| Compound | Space group | Case | Functional | Electronic DOS in a window of about ±0.4 eV centered on the Fermi energy [states/eV per atom] |
|---|---|---|---|---|
| Mo3P | I-42m | Se substituting for P, 25% Se | MS-PBEl | 0.706 |